Computed values

WC gives MoPt2Si3 (Pmc21, No. 26) ((001) biaxial strain, ε = +2%) a density of states within about 0.4 eV of the Fermi level of 0.216 states/eV per atom.
GGA-PBEsol predicts that MnCoNi2 (Pmmm) (-3% uniaxial strain along [100], other dimensions held) has a density of states within about 0.4 eV of the Fermi level of 1.295 states/eV per atom, a largest spin moment on one atom of 2.684 μB, an energy relative to the unstrained cell of 12.25 meV/atom and a uniaxial stress, positive in tension of -12.60 GPa.
GGA-PBE predicts that Ni8GeSi7 (Pm, No. 6) (+3.6% [001] uniaxial strain, lateral dimensions fixed) has a density of states within about 0.4 eV of the Fermi level of 0.333 states/eV per atom and a uniaxial stress, positive in tension of 7.306 GPa.
AM05 predicts that ScTiN2 (P-3m1, No. 164) has a density of states within about 0.4 eV of the Fermi level of 0.259 states/eV per atom.
vdW-DF2 predicts that MnFeNiO4 (Imma) (+1.6% uniaxial strain along [100]) has a density of states within about 0.4 eV of the Fermi level of 0.305 states/eV per atom, a spin polarisation near the Fermi level of 89.51 % and a largest spin moment on one atom of 3.498 μB.
RPBE gives Be12Ta (I4/mmm, No. 139) ((100) biaxial strain, ε = +4.5%) a density of states within about 0.4 eV of the Fermi level of 0.200 states/eV per atom.
r²SCAN predicts that TaW2N3 (P-6m2, No. 187) (+2% [0001] uniaxial strain, lateral dimensions fixed) has a density of states within about 0.4 eV of the Fermi level of 0.383 states/eV per atom.
r²SCAN predicts that TaWTiN3 (P-6) has a density of states within about 0.4 eV of the Fermi level of 0.137 states/eV per atom.
PW91 predicts that ZrVSe4 (Pc, No. 7) ((001) biaxial strain, ε = +0.8%) has a density of states within about 0.4 eV of the Fermi level of 0.367 states/eV per atom, a spin polarisation near the Fermi level of 72.35 % and a largest spin moment on one atom of 1.259 μB.
rev-vdW-DF2 predicts that HfTa2C3 (P-3m1, No. 164) has a density of states within about 0.4 eV of the Fermi level of 0.279 states/eV per atom.
GGA-PBE predicts that HfVSe4 (P-3m1, No. 164) ((0001) in-plane biaxial strain of +2%, no out-of-plane cell relaxation) has a density of states within about 0.4 eV of the Fermi level of 0.466 states/eV per atom, a spin polarisation near the Fermi level of 69.98 % and a largest spin moment on one atom of 1.643 μB.
GGA-PBEsol gives ZnFe2Se4 (Fd-3m, No. 227) (AFM, alternating (001) planes) a density of states within about 0.4 eV of the Fermi level of 0.911 states/eV per atom, a spin polarisation near the Fermi level of 0.41 % and a largest spin moment on one atom of 1.279 μB.
GGA-PBEsol gives Ta2NbWCo12 (I4/mmm, No. 139) a density of states within about 0.4 eV of the Fermi level of 0.975 states/eV per atom.
LDA predicts that Cd2Os2O7 (Fd-3m, No. 227) (uniaxial [111] strain of -3%) has a density of states within about 0.4 eV of the Fermi level of 0.555 states/eV per atom.
rev-vdW-DF2 gives Sn2Hf4C3Ge3 (P3m1, No. 156) a density of states within about 0.4 eV of the Fermi level of 0.451 states/eV per atom.
LDA predicts that HfTi4Se10 (P-3m1, No. 164) (P = 6 GPa) has a density of states within about 0.4 eV of the Fermi level of 0.312 states/eV per atom.
GGA-PBE gives RhCo3 (P-6m2) (at 20 GPa) a density of states within about 0.4 eV of the Fermi level of 1.085 states/eV per atom and a largest spin moment on one atom of 1.610 μB.
r²SCAN gives Hf3Zr2TiN6 (C2/m, No. 12) (uniaxial [001] strain of +1.2%) a density of states within about 0.4 eV of the Fermi level of 0.323 states/eV per atom, an energy relative to the unstrained cell of 1.604 meV/atom and a uniaxial stress, positive in tension of 4.221 GPa.
rev-vdW-DF2 predicts that ZnFeSe2 (P-4m2, No. 115) (uniaxial [001] strain of +1%) (remark: doubtful) has a density of states within about 0.4 eV of the Fermi level of 0.750 states/eV per atom.
optB88-vdW gives WZrS2Te2 (Pm) (+2.4% uniaxial strain along [010]) a density of states within about 0.4 eV of the Fermi level of 0.331 states/eV per atom.
PW91 predicts that ZrW5N6 (P-31m, No. 162) (uniaxial [1-100] strain of -0.5%) has a density of states within about 0.4 eV of the Fermi level of 0.435 states/eV per atom.
GGA-PBEsol gives NiZnO2 (Cm, No. 8) (remark: not the ground state) a density of states within about 0.4 eV of the Fermi level of 0.664 states/eV per atom and a largest spin moment on one atom of 1.227 μB.
r²SCAN gives HfTaN (Pm, No. 6) a density of states within about 0.4 eV of the Fermi level of 0.313 states/eV per atom.
AM05 gives Ge3Si2C (Cm, No. 8) (+1.5% [001]/[010] shear strain) (remark: doubtful: the cell's symmetry or starting geometry may have kept it from a lower structure) a density of states within about 0.4 eV of the Fermi level of 0.103 states/eV per atom.